First-principles data

Crystal	Space group	Method	Diffusion Monte Carlo correction to the cohesive energy [eV per atom]
Be₂AsN₃	Cmc2₁, #36	diffusion Monte Carlo on cohesion (with LDA's fixed nodes, against r2SCAN+rVV10)	-0.17
stishovite (silica)	-	diffusion Monte Carlo on cohesion (with LDA's fixed nodes, against r2SCAN)	0.00
SrI₂ (strontium iodide)	P3̄m1, #164	diffusion Monte Carlo on cohesion (with LDA's fixed nodes, against r2SCAN+rVV10)	-0.09
monoclinic ZrO2	P21/c	diffusion Monte Carlo on cohesion (with LDA's fixed nodes, against r2SCAN)	0.14
ScPS₄ (scandium thiophosphate)	C2/m, #12	diffusion Monte Carlo on cohesion (with LDA's fixed nodes, against r2SCAN+rVV10)	-0.21
Mg₃TeO₆ (magnesium orthotellurate)	R3, #146	diffusion Monte Carlo on cohesion (with LDA's fixed nodes, against r2SCAN+rVV10)	-0.30
rock-salt calcium selenide	Fm3̄m, #225	diffusion Monte Carlo on cohesion (with LDA's fixed nodes, against r2SCAN)	-0.07
Y₃ScO₆	Ia3̄, #206	diffusion Monte Carlo on cohesion (with LDA's fixed nodes, against r2SCAN)	0.03
zinc-blende beryllium telluride	-	diffusion Monte Carlo on cohesion (with LDA's fixed nodes, against r2SCAN+rVV10)	-0.23
low-cristobalite aluminum phosphate	-	diffusion Monte Carlo on cohesion (with LDA's fixed nodes, against r2SCAN)	0.01
K₂[B(OH)₃](C₄H₂O₄)	P2₁2₁2₁, #19	diffusion Monte Carlo on cohesion (with LDA's fixed nodes, against r2SCAN)	-0.05
CaCl₂F₁₂	P3̄, #147	diffusion Monte Carlo on cohesion (with LDA's fixed nodes, against r2SCAN)	-0.31
Ca₂TeBr₂	P3̄m1, #164	diffusion Monte Carlo on cohesion (with LDA's fixed nodes, against r2SCAN+rVV10)	-0.12
Be₃SiB₂	P3₁, #144	diffusion Monte Carlo on cohesion (with LDA's fixed nodes, against r2SCAN)	-0.35
SiB₅C	C2/m, #12	diffusion Monte Carlo on cohesion (with LDA's fixed nodes, against r2SCAN)	-0.10
BaI₂ (barium iodide)	P4₂/mnm, #136	diffusion Monte Carlo on cohesion (with LDA's fixed nodes, against r2SCAN)	0.08
CaScCCl	P6₃mc, #186	diffusion Monte Carlo on cohesion (with LDA's fixed nodes, against r2SCAN)	-0.22
SrBC₂	P2₁/c, #14	diffusion Monte Carlo on cohesion (with LDA's fixed nodes, against r2SCAN+rVV10)	-0.22
AlAsF₆	R3̄, #148	diffusion Monte Carlo on cohesion (with LDA's fixed nodes, against r2SCAN+rVV10)	-0.11
dolomite calcium magnesium carbonate	R3̄, #148	diffusion Monte Carlo on cohesion (with LDA's fixed nodes, against r2SCAN)	-0.05
AlAsS3	C2/m	diffusion Monte Carlo on cohesion (with LDA's fixed nodes, against r2SCAN+rVV10)	-0.19
K₆Be₄O(CO₃)₆	R3̄, #148	diffusion Monte Carlo on cohesion (with LDA's fixed nodes, against r2SCAN)	-0.10
Sc₂O₃ (scandium oxide)	R3̄c, #167	diffusion Monte Carlo on cohesion (with LDA's fixed nodes, against r2SCAN)	-0.12
ordered Ba₀.₅Ca₀.₅Cl₂F₈	I4̄, #82	diffusion Monte Carlo on cohesion (with LDA's fixed nodes, against r2SCAN+rVV10)	-0.39